{"formula": "SiHCl3 adsorbed on Co/Si-terminated CoSi(100)", "xc": "detailed balance with unit sticking on r²SCAN+rVV10//rev-vdW-DF2", "remark": "the same calculation in rev-vdW-DF2 missed its lab check on binding energies; a pose with a barely broken bond is lower; some starts fell apart, so it may be short-lived; the slab's lower magnetic state isn't used", "log10(kd/s⁻¹) for desorption at 200 °C": 3.8, "log10(kd/s⁻¹) for desorption at 300 °C": 6.0, "log10(kd/s⁻¹) for desorption at 400 °C": 7.5}
{"formula": "amorphous Si3N4 film surface with NH2 and NH site densities of 4.3 and 4.3 nm⁻², respectively", "case": "tricarbonyl(trimethylenemethane)ruthenium adsorbed on a full inhibitor layer of benzotriazole (bound by benzotriazole + NH2* → C6H4N3* + NH3; 3.4 per nm²), less one molecule per cell,, 10 Pa gas pressure, 1.16 nm² cell", "xc": "transition-state theory on ωB97M-V//r²SCAN+rVV10", "remark": "not checked against measurements; one patch of a glass that a learned potential made; the slab has a lower form; with estimated vibrations", "log10 of the equilibrium fractional coverage of the molecular (non-dissociated) precursor state at 250 °C, ignoring its reactions": -6.6}